U2NiHgSn2 in P-6m2
functional: PET-OMat-S (machine-learned potential)
second-order elastic constant C44: 56.60 GPa
Hill-averaged Poisson ratio: 0.333
vL (polycrystal): 3.127 km/s
vt (polycrystal): 1.565 km/s
Debye characteristic temperature from elastic data: 187.2 K

Ag3SnF7 in R3m
functional: PET-MAD-S 1.6 (machine-learned potential)
second-order elastic constant C44: 16.63 GPa
Hill-averaged Poisson ratio: 0.377
vL (polycrystal): 3.558 km/s
vt (polycrystal): 1.580 km/s
Debye characteristic temperature from elastic data: 220.5 K

InAlPAs in P3m1, on the lattice of InAlPSb
functional: DFT (PBEsol)
second-order elastic constant C44: 27.16 GPa
Hill-averaged Poisson ratio: 0.182
vL (polycrystal): 4.618 km/s
vt (polycrystal): 2.879 km/s
Debye characteristic temperature from elastic data: 315.1 K

ZrRuFePb in F-43m
functional: DFT (PBEsol)
second-order elastic constant C44: 88.32 GPa
Hill-averaged Poisson ratio: 0.301
vL (polycrystal): 5.078 km/s
vt (polycrystal): 2.711 km/s
Debye characteristic temperature from elastic data: 356.5 K

Mg2Hg2SSe3 in R3m
functional: PET-OMat-S (machine-learned potential)
second-order elastic constant C44: 13.90 GPa
Hill-averaged Poisson ratio: 0.344
vL (polycrystal): 3.490 km/s
vt (polycrystal): 1.704 km/s
Debye characteristic temperature from elastic data: 187.9 K

PbFCl-type ZrOS
functional: PET-OMat-S (machine-learned potential)
second-order elastic constant C44: 82.21 GPa
Hill-averaged Poisson ratio: 0.288
vL (polycrystal): 6.957 km/s
vt (polycrystal): 3.794 km/s
Debye characteristic temperature from elastic data: 523.4 K

PbHg3S4 in P-43m
functional: DFT (PBEsol)
second-order elastic constant C44: 7.78 GPa
Hill-averaged Poisson ratio: 0.435
vL (polycrystal): 2.978 km/s
vt (polycrystal): 1.011 km/s
Debye characteristic temperature from elastic data: 113.3 K

Sr3Mg3In2Ga in P-62m
functional: DFT (PBEsol)
second-order elastic constant C44: 35.57 GPa
Hill-averaged Poisson ratio: 0.272
vL (polycrystal): 3.798 km/s
vt (polycrystal): 2.126 km/s
Debye characteristic temperature from elastic data: 230.1 K

ZrNi2Sn in P6_3/mmc
functional: SevenNet-l3i5 (machine-learned potential)
second-order elastic constant C44: 35.11 GPa
Hill-averaged Poisson ratio: 0.385
vL (polycrystal): 4.548 km/s
vt (polycrystal): 1.971 km/s
Debye characteristic temperature from elastic data: 261.5 K
experimental value: ZrNi2Sn (Heusler, Fm-3m): Debye temperature 318 K

BaPbBr in R-3m
functional: vdW-DF-cx
second-order elastic constant C44: 20.70 GPa
Hill-averaged Poisson ratio: 0.329

SbGaS3 in R3m
functional: PET-OMAD-S+D3(BJ) (machine-learned potential)
second-order elastic constant C44: 15.09 GPa
Hill-averaged Poisson ratio: 0.376

U2PN2 in P-3m1
functional: SevenNet-0 (machine-learned potential)
second-order elastic constant C44: 83.25 GPa
Hill-averaged Poisson ratio: 0.299
vL (polycrystal): 4.589 km/s
vt (polycrystal): 2.455 km/s
Debye characteristic temperature from elastic data: 322.4 K

L10 VRh
functional: MACE-MPA-0 (machine-learned potential)
second-order elastic constant C44: 93.15 GPa
Hill-averaged Poisson ratio: 0.318
vL (polycrystal): 5.995 km/s
vt (polycrystal): 3.098 km/s
Debye characteristic temperature from elastic data: 431.6 K

RbIF6 in R-3m
functional: PET-MAD-S 1.6 (machine-learned potential)
second-order elastic constant C44: 5.90 GPa
Hill-averaged Poisson ratio: 0.262
vL (polycrystal): 2.824 km/s
vt (polycrystal): 1.605 km/s
Debye characteristic temperature from elastic data: 204.4 K

Rb2SrCdSb2 in P-4m2
functional: PET-OMAD-S (machine-learned potential)
second-order elastic constant C44: 7.58 GPa
Hill-averaged Poisson ratio: 0.278
vL (polycrystal): 2.686 km/s
vt (polycrystal): 1.490 km/s
Debye characteristic temperature from elastic data: 147.7 K

In7P2As3Sb2 in R3m
functional: PET-OMat-S (machine-learned potential)
second-order elastic constant C44: 19.99 GPa
Hill-averaged Poisson ratio: 0.287
Vickers hardness HV from an empirical formula: 3.385 GPa
vL (polycrystal): 3.813 km/s
vt (polycrystal): 2.083 km/s
Debye characteristic temperature from elastic data: 221.1 K

RuIrNi3Al5 in P4mm
functional: PET-OMat-S (machine-learned potential)
second-order elastic constant C44: 113.2 GPa
Hill-averaged Poisson ratio: 0.278
vL (polycrystal): 6.185 km/s
vt (polycrystal): 3.433 km/s
Debye characteristic temperature from elastic data: 487.8 K

Sc3Au2Cu in P-3m1
functional: MACE-MPA-0 (machine-learned potential)
second-order elastic constant C44: 35.75 GPa
Hill-averaged Poisson ratio: 0.298
vL (polycrystal): 3.940 km/s
vt (polycrystal): 2.114 km/s
Debye characteristic temperature from elastic data: 263.2 K

Mg3AuIn2 in P4/mmm
functional: MACE-MPA-0 (machine-learned potential)
second-order elastic constant C44: 15.68 GPa
Hill-averaged Poisson ratio: 0.352
vL (polycrystal): 3.125 km/s
vt (polycrystal): 1.495 km/s
Debye characteristic temperature from elastic data: 179.6 K

CaZnSb2 in I4/mmm
functional: PET-OMAD-S (machine-learned potential)
second-order elastic constant C44: 21.36 GPa
Hill-averaged Poisson ratio: 0.255
vL (polycrystal): 3.692 km/s
vt (polycrystal): 2.117 km/s
Debye characteristic temperature from elastic data: 240.9 K

Mn7Fe in I4/mmm
functional: SevenNet-0 (machine-learned potential)
second-order elastic constant C44: 114.2 GPa
Hill-averaged Poisson ratio: 0.395

SrZrIrAl in F-43m
functional: DFT (r2SCAN)
second-order elastic constant C44: 11.96 GPa
Hill-averaged Poisson ratio: 0.415
vL (polycrystal): 4.073 km/s
vt (polycrystal): 1.556 km/s
Debye characteristic temperature from elastic data: 195.4 K

Li5HF4 in R-3m
functional: PET-MAD-S 1.6+D3(BJ) (machine-learned potential)
second-order elastic constant C44: 50.60 GPa
Hill-averaged Poisson ratio: 0.177
vL (polycrystal): 7.667 km/s
vt (polycrystal): 4.802 km/s
Debye characteristic temperature from elastic data: 794.8 K

Pt6CdAl in P4/mmm
functional: PET-OMat-S (machine-learned potential)
second-order elastic constant C44: 76.91 GPa
Hill-averaged Poisson ratio: 0.376
vL (polycrystal): 3.904 km/s
vt (polycrystal): 1.743 km/s
Debye characteristic temperature from elastic data: 233.6 K